Simulation summary

| Formula | Space group | System | Method | Result |
|---|---|---|---|---|
| Sr2AgZn | #123 | (110) surface plane, 8.2 Å thick film | DFT-r2SCAN | calculated E_gap 0.00 eV |
| V2Te | #129 | - | vdW-DF2 | electronic density of states near the Fermi level (within about 0.4 eV) 0.958 states/eV per atom |